Computed values

Task: estimate the OFR2 result for orthorhombic LaRhSn2 (Cmcm).
Answer: electronic DOS in a window of about ±0.2 eV centered on the Fermi energy 0.482 states/eV per atom

Q: What does DFT-HSE06 give for a neutral O vacancy (V_O) (3-fold site) in triclinic H8CdCuO4Cl4 (P-1) (36-atom supercell, elemental reference states) (remark: doubtful: it includes the strain energy of another functional's geometry)?
A: The formation energy is 3.82 eV.

Q: What does DFT-PBEsol give for Ge substituting for N (4-fold site) in LaTaN2O (P21/m) (1 in 12)?
A: The energy of substitution is 4.40 eV.

Q: What does DFT-PBEsol give for tetragonal TiTaIn2 (P4/mmm)?
A: The C13 is 95.78 GPa, the C33 is 183.4 GPa, the C44 is 86.09 GPa, the νH is 0.299, the polycrystalline P-wave velocity is 4.543 km s⁻¹ and the polycrystalline transverse sound velocity is 2.430 km s⁻¹.

Task: estimate the DFT-PBEsol result for the (100) surface of Ir2CoNi (I-4m2) (5.4 Å film).
Answer: γ_surf 3.12 J/m²

Task: estimate the rVV10 result for monoclinic BaTeSe2 (C2/c) (remark: doubtful: it includes the strain energy of another functional's geometry).
Answer: formation energy from the elements -1.00 eV per atom

Q: What does DFT-r2SCAN give for trigonal CaCu6Sb4 (P3)?
A: The lattice parameter a is 7.586 Å and the lattice parameter c is 4.059 Å.

Q: What does PBEsol+DMFT give for a neutral Ni-on-Si antisite (Ni_Si) in Mg2Ni3Si Laves phase (24 atoms per supercell)?
A: The largest paramagnetic-state d-shell local moment at long times is 0.183 μ_B and the highest instantaneous on-site magnetic moment of the d electrons is 0.976 μ_B.